[r2SCAN] CaLaAg3 (space group Cmcm): formation energy from the elements = -0.3 eV atom⁻¹
[r2SCAN] CsF5Np (space group C2/c, monoclinic): formation energy from the elements = -3.7 eV atom⁻¹
[r2SCAN] TaZn4Zr (space group F-43m, cubic): formation energy from the elements = -0.2 eV atom⁻¹
[r2SCAN+rVV10] PSbSn (space group C2/m, monoclinic): formation energy from the elements = 0.0 eV atom⁻¹
[r2SCAN+rVV10] C13H8Br2INO (space group P-1, triclinic): formation energy from the elements = 0.0 eV atom⁻¹
[r2SCAN+rVV10] Cs2PdAt6 (space group Fm-3m): formation energy from the elements = -0.8 eV atom⁻¹
[r2SCAN+rVV10] At2FRb (space group P4/mmm, tetragonal): formation energy from the elements = -1.4 eV atom⁻¹
[r2SCAN] GaZn2 (space group Fd-3m, cubic): formation energy from the elements = 0.1 eV atom⁻¹